First-principles data

PBEsol run on MgAu2Bi [P4/mmm], neutral Bi vacancy, 32-atom cell, from the pure elements (remark: doubtful) finished: formation energy E_f = 0.7 eV
TM run on Hf-Mn-Ir compound Hf3MnIr2 [P4/mmm, no. 123], neutral point defect B_i, 24-atom supercell, referenced to the pure elements (remark: doubtful: it includes the strain energy of another functional's geometry) finished: formation energy E_f = 0.4 eV